Computed values

LDA run on D019 Ni3Sn, Sn-site Ga (Ga_Sn), 1-in-6 replacement (remark: doubtful: it includes the strain energy of another functional's geometry) finished: substitution energy = -0.66 eV
BEEF-vdW run on VB2F8 (C2/m) finished: largest spin moment on one atom = 2.725 μB
PBEsol run on tetragonal silicon(IV) sulfide (I-42d, No. 122), Si-site Nb (Nb_Si), 1-in-8 replacement finished: net spin moment of the cell = 1 μB, largest spin moment on one atom = 0.576 μB
PBEsol+DMFT run on nickel(II) metavanadate (Amm2, No. 38), vanadium-site Ti (Ti_V) (7-fold site), 1-in-8 replacement finished: largest lasting moment of a d shell in the paramagnet = 1.799 μB, largest instantaneous moment of a d shell = 1.864 μB